Computed values

isolated slab with 6 metal-atom layers built from bulk P21/c Hf<sub>0.5</sub>Zr<sub>0.5</sub>O<sub>2</sub> in the (001) orientation, Hf and Zr in alternate planes, 2×1 cell, bare, doped with 1 La for Hf and 1 F for O per 53 Å² cell, dopants in the second cation layer at the face with the lower vacuum level before doping | r2SCAN+rVV10 (remark: not checked against measurements) | nearest La–F separation: 2.38 angstrom | average change in the vectors between bonded atoms far from any dopant: 0.04 angstrom
isolated slab with 6 metal-atom layers built from bulk ferroelectric Pca21 ZrO<sub>2</sub> in the (001) orientation, polarization along c, 1×2 cell, OH⁻-capped positive face and H⁺-capped negative face with 2 of each per cell, 1 La replacing Zr and 1 F replacing O per 53 Å² cell, dopants at the film center | r2SCAN+rVV10 (remark: not checked against measurements) | nearest La–F separation: 3.20 angstrom | average change in the vectors between bonded atoms far from any dopant: 0.13 angstrom